Hf1 O2 in Pca2_1, carbon-for-oxygen substitution, at the O site with 4 Hf neighbors (average distance 2.18 Å), spin moment 0 μB in the +4 charge state and 1 μB in the +3 charge state, with the +4 charge state in a metastable structure | DD-r²SCAN (remark: it has rearranged away from the named sites; such values missed their lab check) | relaxation energy (charge +4, from the geometry of charge +3) 1.56 eV | Huang Rhys factor (charge +4, from the geometry of charge +3) 49 | effective phonon energy (charge +4, along the +4/+3 configuration coordinate) 28 meV | relaxation energy (charge +3, from the geometry of charge +4) 1.60 eV | Huang Rhys factor (charge +3, from the geometry of charge +4) 44 | effective phonon energy (charge +3, along the +4/+3 configuration coordinate) 33 meV